2H-molybdenum diselenide, molybdenum-site manganese / DD-RSH-CAM (remark: a further charge may be stable; this method missed its lab check) / highest stable charge: 1 e / lowest stable charge: -3 e
amorphous In-Ga-Zn-O (In:Ga:Zn = 1:1:2), O atom (bonded to 4 Zn; 3.62 Å from the defect) at an O vacancy (charge 0; the missing O was bonded to 1 In, 1 Ga and 2 Zn; nearest metals Ga at 1.6 Å, In at 1.6 Å, Zn at 2.7 Å, Zn at 2.9 Å and Ga at 3.1 Å) / HSE06 on r²SCAN geometries (remark: such values missed their lab check; a learned potential made the glass) / quadrupole coupling C_Q of ¹⁷O: 3.24 MHz
Pca2₁ ZrO₂ with Zn on 6.25% and W on 6.25% of the cation sites, unstressed, one Zr₂₈Zn₂W₂O₆₄ SQS, uniform polarization inversion, polar → tetragonal → reversed polar / DFT (PBEsol) (remark: not checked against measurements) / switching barrier: 26.7 meV per formula unit / energy of the reversed state relative to the start, with the dopants left in place: -2.6 meV per formula unit / spontaneous polarization (half the charge switched along c): 52.6 μC/cm²
reaction AlH(CH3)2* → AlH(CH3)* + CH3* on Al-terminated RuAl(100) precovered with 2.5 (EtCp) per nm², surface cell area 1.61 nm² / rev-vdW-DF2 (remark: this method missed its lab check on clean surfaces' barriers; the barrier may be too high, as the path starts above the reactants' lowest state; the layer rearranges into a higher form than its reference, and a lower one may exist; the search may have missed a lower arrangement of the layer; the barrier may be too low, as DFT didn't follow the whole path) / energy of the transition state relative to the gas-phase reactant: 0.35 eV
tantalum disilicide (space group P6₂22), Ir dissolved, chemical potentials bounded by the elemental phases or spontaneous vacancy formation, competing compounds not considered / DFT (r2SCAN) (remark: this method missed its lab check; this route is in doubt) / equilibrium activation energy of diffusion by Ta vacancies, from its most stable site (Ta-rich): 10.11 eV / equilibrium activation energy of diffusion by Ta vacancies, from its most stable site (Si-rich): 7.59 eV
protolytic elimination of HF from RuF₅ + HBr to form RuBrF₄ in the gas phase / PW6B95-D3(BJ)//ωB97X-D3(BJ) (remark: the same calculation in ωB97M-V missed its lab check on transition metals' reaction enthalpies) / reaction enthalpy at 298 K: -92.3 kJ/mol
gallium zinc oxide (amorphous, 1 Ga per 1 Zn), O atom (neighbours Ga at 1.83 Å (which has 4 O), Ga at 1.85 Å (4 O), Zn at 2.01 Å (3 O); 3.2 Å from the defect) at an O vacancy holding one H (charge +1; as H on metal; the missing O was bonded to 2 Ga and 1 Zn; nearest metals Ga at 1.6 Å, Ga at 2.0 Å, Zn at 2.5 Å, Zn at 3.1 Å and Zn at 3.3 Å) / DFT (r2SCAN) (remark: not checked against measurements; a learned potential made the glass; without the cell's charged background, about 0.2 eV higher per unit of positive charge; with the core hole its sign may differ) / initial-state O 1s binding-energy shift (relative to its element's mean in the defect-free film): 0.44 eV / initial-state O 1s binding-energy shift (relative to the same atom without the defect): 1.28 eV
diamond cubic silicon (space group Fd-3m), antimony at a substitutional site complexed with antimony at a substitutional site, total spin moment of 0 μB in the +2 charge state and 1 μB in the +1 charge state / HISS (remark: the pair isn't bound at some charges; depends on the cell's size; such values missed their lab check) / vertical emission energy if radiative (electron capture at charge +2): 0.24 eV / vertical photoionization energy (electron release from charge +1): 0.26 eV / vertical emission energy if radiative (hole capture at charge +1): 1.15 eV / vertical photoionization energy (hole release from charge +2): 1.18 eV
hydroxyl-terminated α-Al₂O₃(0001) at a bridging OH coverage of 15.3 nm⁻², surface O atom (bonded to H and 2 Al, and to In of the adsorbate; 0.1 Å above the adsorbate-free surface's top heavy atom) beside the adsorbed product of the step O-H* + O-InMe2* → (O)2InMe* + CH4 (earlier: InMe3 binds at O-H and loses Me as CH4), adsorbed at a surface density of 0.73 × 10¹⁴ per cm² / r²SCAN ΔSCF on r²SCAN+rVV10 geometries (remark: its lab check passed, but had no case like this; the product may have lower forms) / core-level O 1s binding energy (from the vacuum level of the adsorbate-free surface, calibrated to one measured line): 536.45 eV / core-level O 1s binding-energy shift (relative to the substrate's own line): 2.21 eV / initial-state part of the O 1s shift (relative to the substrate's own line): 1.67 eV / final-state (screening) part of the O 1s shift (relative to the substrate's own line): 0.54 eV
bare Cu(100), W atom (in Cl4W; bonded to 4 Cl, and to 3 Cu of the surface) of the adsorbed product of the step WCl5 → WCl4* + Cl*, coverage 0.99 per nm² / RPBE ΔSCF on r²SCAN+rVV10 geometries (remark: not checked against measurements; may be in another magnetic state; the product may have lower forms; less sure for a transition metal in a compound) / core-level W 4f7/2 binding-energy shift (relative to W bonded to 6 F in gaseous WF6, after adding the adsorbate-free surface's work function): -9.24 eV
glassy GeSe₂, reaction Ge-Se + HF → Ge-F + H-Se of one molecule with one Ge-Se bond, a single typical 2.38 Å bond between the attacked Ge (bound to 4 Se) and the leaving Se (bound to 2 Ge, bond angle 80°) / r²SCAN+rVV10 (remark: barely checked against measurements; a learned potential made the glass; probably about 0.2 eV too low, to judge by coupled cluster on molecules) / transition-state energy (relative to the free gas and the empty glass): 0.92 eV / activation barrier (from the molecule's lowest state beside the bond): 1.29 eV
amorphous Ga-Zn oxide (Ga:Zn = 5:1), Zn atom (bonded to 3 O and 1 H; to 4 O without the defect; 1.73 Å from the defect) at an O vacancy holding two H (charge 0; as two H on metals; the missing O was bonded to 2 Ga and 1 Zn; nearest metals Ga at 1.7 Å, Ga at 1.9 Å, Zn at 2.0 Å, Ga at 3.0 Å and Ga at 3.2 Å) / HSE06 on r²SCAN geometries (remark: such values missed their lab check; a learned potential made the glass) / quadrupole coupling C_Q of ⁶⁷Zn: 24.9 MHz
4H-silicon carbide, silicon-site gallium complexed with silicon-site boron, 4H polytype, charge 0, C1 symmetry, local vibrational mode: the highest of 2, mostly of atoms other than the defect's B, in a phonon gap / DFT (r2SCAN) (remark: its lab check passed, but had no case like this) / isotope shift of the harmonic wavenumber (¹⁰B in place of ¹¹B at the defect's B): 1.4 cm-1
[Ru(C₂H₈N₂)₂(OH)(H₂O)]²⁺(aq), octahedral, doublet, ligand bound by 4 amine N; ligand, in any protonation state: ethylenediamine / ωB97M-V/SMD//B3LYP-D4 with no outer waters / intrinsic atomic orbital charge on Ru: 1.18 e / mean intrinsic atomic orbital charge per ethylenediamine ligand: 0.56 e / intrinsic atomic orbital charge on the hydroxide ligand: -0.49 e / intrinsic atomic orbital charge on the water ligand: 0.18 e / intrinsic atomic orbital charge on the most positive H: 0.443 e / spin population on Ru: 0.90
scandium mononitride (space group Fm-3m), fully relaxed (001)[110] shear deformation / DFT (r2SCAN) (remark: past the first instability in r2SCAN) / lowest phonon frequency (over a small supercell's wavevectors without the translations, negative if imaginary, at 21% shear strain): -4.38 THz
HfO₂/SiO₂ gate stack on Si₀.₇₅Ge₀.₂₅(001) biaxially strained to Si, O atom (bonded to 2 Si at 1.62 to 1.63 Å with an angle of 149°; 2.7 Å from the defect's centre; at the Si0.75Ge0.25/SiO2 interface at the channel's lower face) at a Si dangling bond (backed by two Ge and one O) with added CH3 (charge 0; 1.1 Å into the amorphous SiO2 from the Si0.75Ge0.25/SiO2 interface at the channel's lower face) in a stack / PBEsol ΔSCF on HSE06 geometries (remark: atoms' shifts narrowly missed their lab check; one small model of the interface; the alloy is an ordered stand-in) / core-level O 1s binding-energy shift (relative to the same atom without the defect): -0.10 eV / initial-state part of the O 1s shift (relative to the same atom without the defect): -0.11 eV / final-state (screening) part of the O 1s shift (relative to the same atom without the defect): 0.01 eV
aqueous-phase hydrolysis of the Ti-O linkage by water in the Ti(OH)F₂-OTi(OH)₃ cluster representing TiO₂, extra explicit H2O: 3, medium: pure water, reaction: hydrolysis / r²SCAN-D4/SMD//B3LYP-D4 (remark: this method missed its lab check; includes the metal's uptake of water; the metal may hold too few waters; forms with a further bridge, which can be much lower, were left out) / Gibbs energy of the reactant complex relative to the separated reactants (25 °C): -29.3 kJ/mol / Gibbs energy of the transition state relative to the separated reactants (Ti-O breaks, 25 °C): 14.5 kJ/mol / Gibbs energy of the product complex relative to the separated reactants (25 °C): -3.5 kJ/mol
CH₃I* → CH₃* + I* on Al/Cu-terminated η2-CuAl(001) (axes b < c < a) / harmonic transition-state theory on r²SCAN+rVV10//rev-vdW-DF2 (remark: the same calculation in rev-vdW-DF2 missed its lab check on barriers) / log10 of the forward rate constant in s⁻¹ (200 °C): 7.1 / log10 of the forward rate constant in s⁻¹ (300 °C): 8.0 / log10 of the forward rate constant in s⁻¹ (400 °C): 8.6 / log10 of the backward rate constant in s⁻¹ (300 °C, per site at unit coverages): -9.8 / log10 of the reaction probability per collision from the gas (300 °C): -1.8
Si₂H₆* → SiH₃SiH₂* + H* on Ru/Si-terminated CsCl-type RuSi(110) with 14.4 Si/nm² preadsorbed, surface cell area 0.97 nm² / RPBE//rev-vdW-DF2 (remark: the surface itself rearranges) / reverse activation barrier from the separately adsorbed products: 1.28 eV
aqueous [Rh(NH3)5(H2O)]³⁺, octahedral, singlet / ωB97M-V/SMD//B3LYP-D4 with no outer waters / intrinsic atomic orbital charge on Rh: 1.21 e / mean intrinsic atomic orbital charge per ammonia ligand: 0.32 e / intrinsic atomic orbital charge on the water ligand: 0.19 e / intrinsic atomic orbital charge on the most positive H: 0.445 e
TiAlN₂ (titanium aluminum nitride) (space group I4₁/amd), aluminum-site antimony, chemically ordered alloy / DFT (r2SCAN) / Bader charge of Sb: 2.49 e / magnetic moment of Sb: 0 μB / relaxation volume: 9.6 Å³ / shortest Sb-N distance: 2.05 Å
a Si dangling bond (backed by two Si and one O) near the interface of Al2O3 on Si(001), 0.6 Å into the Si from interface 1, the upper (001) face of Si against Al2O3, total charge -1, reaction: Si-H → H in one of that atom's back bonds / HISS + transition-state theory with a kT/h prefactor (remark: one path at one site in one model; a carrier stays in the bands, so the reacting atoms have another charge; the same calculation in HSE06 missed its lab check) / log10 of the zero-point-corrected forward rate per second (at 125 °C): -15.2 / log10 of the zero-point-corrected forward rate per second (at 400 °C): -3.5
intermetallic OsAl (space group Pm-3m), freestanding 2.33-nm-thick (110)-oriented thin film, number of atomic layers N = 11 / DFT (r2SCAN) (remark: this method missed its lab check on elements' work functions) / work function: 4.88 eV
zircon-type hafnium orthosilicate, hafnium-site manganese, charge -1, spin 2, about C2v symmetry, nucleus: Mn with 6 O at 1.97 to 2.22 Å, part of the defect and with the most spin / PBEsol on HSE06 geometries / net spin on the atom (in its Voronoi cell): 3.691 electrons
hydrogenated amorphous silicon carbide (SiC:H) with 42% H (modelled as Si40C44H60), reaction Si-C + HBr → Si-Br + H-C of one molecule with one Si-C bond, lowest found in a search over such bonds / rev-vdW-DF2 on r²SCAN+rVV10 geometries (remark: barely checked against measurements; the glass is a bond-switching model; probably about 0.2 eV too low, to judge by coupled cluster on molecules) / transition-state energy (relative to the free gas and the empty glass): 0.48 eV
rutile (titania), titanium-site technetium, charge +1, spin 1, about C2 symmetry, nucleus: Tc with 6 O at 1.85 to 2.04 Å, part of the defect and with the most spin / PBEsol on HSE06 geometries (remark: transition-metal guests' couplings missed their lab check; the orbital term is left out, and may be large) / isotropic ⁹⁹Tc hyperfine coupling a: -205 MHz / axial ⁹⁹Tc hyperfine coupling b (A∥ = a + 2b): 58.0 MHz
HfC (space group Fm-3m), in tension along [111], other stresses relaxed / DFT (r2SCAN) (remark: past the first instability in r2SCAN) / stiffness of the softest long-wavelength acoustic wave (at 17.5% tensile strain): 36.5 GPa / stiffness of the softest long-wavelength acoustic wave (at 20% tensile strain): 13.5 GPa / stiffness of the softest long-wavelength acoustic wave (at 30% tensile strain): -72.7 GPa
silanol-terminated SiO₂ (α-cristobalite, (101) face) with 4.9 single ≡Si–OH sites per nm², V atom (in ClH2NOV; bonded to O, N and Cl, and to O of the surface) of the adsorbed product of the step O-VOCl2* + NH3 → O-VOCl(NH2)* + HCl (earlier: VOCl3 binds at O-H and loses Cl as HCl), adsorbed at a surface density of 0.61 × 10¹⁴ per cm² / PBEsol ΔSCF on r²SCAN+rVV10 geometries (remark: its lab check passed, but had no case like this; its calibration, in a metal, may not carry over; the product may have lower forms; less sure, as electrons probably drifted into a level that the hole pulls down; less sure for a transition metal in a compound) / core-level V 2p3/2 binding energy (from the vacuum level of the adsorbate-free surface, calibrated to one measured line): 522.68 eV
the reaction AlCl3* → AlCl2* + Cl* on Al/Ir-terminated IrAl(110) precovered with 2.9 PF3 per nm², 1.02 nm² cell / harmonic transition-state theory on r²SCAN+rVV10//rev-vdW-DF2 (remark: the same calculation in rev-vdW-DF2 missed its lab check on clean surfaces' barriers; may be too fast, as any rise to the separated fragments isn't counted) / log10 of the forward rate constant in s⁻¹ (200 °C): 9.0 / log10 of the forward rate constant in s⁻¹ (300 °C): 9.7 / log10 of the forward rate constant in s⁻¹ (400 °C): 10.2 / log10 of the reaction probability per collision from the gas (300 °C, if the layer doesn't block it): 0.0
gas-phase ion-pair formation e⁻ + Zr(SiMe3)(OMe)3 → Zr(SiMe3)(OMe)2⁺ (rearranged) + OCH3⁻ + e⁻ / B2GP-PLYP-D3(BJ)//ωB97X-D3(BJ) (remark: not checked against measurements) / thermochemical threshold energy at 0 K: 9.03 eV
reaction 3 WOF4(g) + 3 CO(g) → W(s) + 2 WF6(g) + 3 CO2(g) / ωB97M(2) with measured sublimation enthalpies (remark: the same calculation in ωB97M-V missed its lab check) / reaction enthalpy at 298 K: -0.15 eV
indium zinc oxide (amorphous, 2 In per 1 Zn), In atom (bonded to 6 O; 3.89 Å from the defect) at an O vacancy holding one H (charge +1; as H on metal; the missing O was bonded to 2 In and 2 Zn; nearest metals Zn at 2.2 Å, Zn at 2.3 Å, In at 2.3 Å, In at 2.6 Å and In at 3.0 Å) / DFT (r2SCAN) (remark: not checked against measurements; a learned potential made the glass; without the cell's charged background, about 0.2 eV higher per unit of positive charge; with the core hole its sign may differ) / initial-state In 1s binding-energy shift (relative to its element's mean in the defect-free film): -0.17 eV / initial-state In 1s binding-energy shift (relative to the same atom without the defect): -0.03 eV